[vdW-DF2] SnHfS₃Te (P3m1): energy of formation = -0.9 eV/atom
[HSE06] TiAl2 (Cmcm) (remark: doubtful: it includes the strain energy of another functional's geometry): energy of formation = -0.4 eV/atom
[LDA] PdKCsCl₄ (Pmmm), +3% (001) biaxial strain: volume = 30 Å³/atom
[MACE-MPA-0 (machine-learned potential)] SrCO₃ (R3m), -0.75% (112̄0) biaxial strain: energy relative to the unstrained cell = 0.462 meV/atom, mean in-plane stress, positive in tension = -0.733 GPa
[PBEsol] La4NiAl3 (Pmm2): volume = 26 Å³/atom
[HSE06] Sn₈Rh₃Ru (P422): calculated band gap = 0.0 eV
[rigid-ion Morse (force field)] NiSiO₃ (R3̄), uniaxial strain ε = -1.5% along [0001]: volume = 9 Å³/atom
[r2SCAN+D3(BJ)-ATM] AlGaSrS₄ (P4/nbm): energy of formation = -1.6 eV/atom
[HISS] Pt9CdIn2 (P-3m1): volume = 16 Å³/atom
[vdW-DF-cx] Ca₃BaTe₄ (P4/mmm): calculated band gap = 1.4 eV
[HSE06] Rh5Al3 (Cmmm): lowest optical phonon at the zone centre (negative if imaginary) = 29.15 cm⁻¹
[PBEsol] ZnY₃Mg₃Si₂ (P6̄2m): bulk modulus = 72 GPa
[r2SCAN] Ga₃BP₄ (P4̄m2) (remark: without LO-TO splitting): top optical phonon = 645 cm-1
[PBEsol] CaLa2PtO (P4/mmm): volume = 22 Å³/atom
[mBEEF] InRuSc₂ (P4/mmm) (remark: doubtful): mean Fermi velocity = 5.665 10⁵ m/s
[PET-OMat-S+D3(BJ) (machine-learned potential)] Al₂BaSe₄ (I422) (remark: without LO-TO splitting): top optical phonon = 421 cm-1
[HSE06] NbTaTiC₃ (P3̄m1): density of states within about 0.4 eV of the Fermi level = 0.250 states/eV per atom, shear modulus (Hill average) = 236.0 GPa, Young's modulus (Hill average) = 567.4 GPa, elastic constant C11 = 628.1 GPa, elastic constant C12 = 151.8 GPa, elastic constant C13 = 176.5 GPa
[WC] InFeMn₂ (P4/mmm) (remark: doubtful: it includes the strain energy of another functional's geometry): energy of formation = 0.3 eV/atom
[PBEsol+D3(BJ)] SnLi₂Na₂O₄ (C2/m) (remark: doubtful: it includes the strain energy of another functional's geometry): energy of formation = -1.9 eV/atom
[r2SCAN+D3(BJ)] laitakarite (Bi4Se3) (R-3m), +2% biaxial strain in the (0001) plane: strain normal to the (0001) plane = -2.679 %
[MS-PBEl] ZrLiRbF₆ (P312): energy of formation = -3.4 eV/atom
[PET-OMat-S (machine-learned potential)] CdCu₂SiS₂Te₂ (C2), uniaxial strain ε = -2% along [001]: lowest optical phonon at the zone centre (negative if imaginary) = 48.38 cm⁻¹
[SevenNet-0 (machine-learned potential)] ZnIrNb₂ (P4/mmm) (remark: doubtful: it relaxed to a cell whose proportions differ from the given one's by over 8%): elastic constant C44 = 52.13 GPa, Poisson's ratio (Hill average) = 0.430, longitudinal speed of sound in a polycrystal = 4.100 km/s, transverse speed of sound in a polycrystal = 1.433 km/s, elastic Debye temperature = 190.5 K
[HSE06] InVTiC (P3̄m1) (remark: doubtful: it includes the strain energy of another functional's geometry): energy of formation = -0.6 eV/atom